{"formula": "ordered Ga₀.₂₅Al₀.₇₅Sb", "sg": "P4̄3m", "case": "Mg_Al", "xc": "r²SCAN+rVV10 with HSE06 band edges", "E(0/-1) - E_VBM [eV]": 0.04, "E_CBM - E(0/-1) [eV]": 1.08}
{"formula": "Ta₃PdCu(001)", "sg": "I4mm", "case": "outermost layer Pd, subsurface Ta", "xc": "DFT (r2SCAN)", "work function φ [eV]": 4.42}